{"compound": "MgHg2S3", "space_group": "#156", "method": "TASK", "hole effective mass mh* harmonically averaged over directions [m0]": 0.357}
{"compound": "NaMgAt3", "space_group": "#194", "system": "at 3 GPa", "method": "rev-vdW-DF2", "V/N [Å^3/atom]": 36.1}